Computed values

4H-SiC (P63mc), Cl on C's site, 4H polytype, hexagonal (h) C site, charge +3, no free-carrier scattering, averaged over directions / PBEsol (partly with r²SCAN force constants) + T-matrix and Boltzmann transport (remark: the same calculation in r2SCAN missed its lab check on dopants that give free carriers; the defect's scattering is probably a little low; from a small supercell, whose images affect the defect strongly) / critical defect density n$_c$ for a 10% loss of lattice thermal conductivity (LTC) at 300 K: 5.5e+18 cm^-3 / critical defect density n$_c$ for a 50% loss of lattice thermal conductivity (LTC) at 300 K: 1e+20 cm^-3